Simulation summary

Crystal, Space group, System, Functional, Onset of strong absorption (10 per μm) [eV], Reflectance at 589 nm [%], Refractive index at 589 nm, Extinction coefficient at 589 nm, Refractive index at 193 nm, Extinction coefficient at 193 nm, experimental value
Ga2SiSe, "I-42d, No. 122", -, r2SCAN, 2.069, 40.68, 4.451, 0.545, 1.307, 2.562, -
MgCdAgInS4, "Cm, No. 8", +3.6% shear strain between [001] and [010], MS0, 3.279, 17.75, 2.441, 0.171, 2.217, 1.278, -
BaCu3InS4, "Ama2, No. 40", -, PBEsol, 1.966, 31.20, 3.414, 0.606, 2.077, 1.759, -
BaZrO3, "I4/mcm, No. 140", +4.5% shear strain between [100] and [001], DD-r2SCANH, 6.076, 12.31, 2.081, 0.000, 2.731, 0.308, -
AgInTe2, "Pna21, No. 33", -, GW (G0W0 from HSE06), 2.168, 30.13, 3.384, 0.393, 1.653, 2.212, "AgInTe2 (chalcopyrite, I-42d): refractive index = 3.4"
NaAs4N3O6, "P6/mmm, No. 191", -, r2SCAN+D3(BJ), 4.257, 11.35, 2.016, 0.000, 2.087, 0.757, -
Mg2AsN3, "Cmc21, No. 36", +1.12% shear strain between [100] and [001], HLE17, 4.376, 13.17, 2.139, 0.000, 2.632, 0.683, -
Cd3HgS4, "Amm2, No. 38", +0.75% biaxial strain in the (010) plane, DD-PBE0, 2.892, 19.63, 2.522, 0.383, 2.142, 1.344, -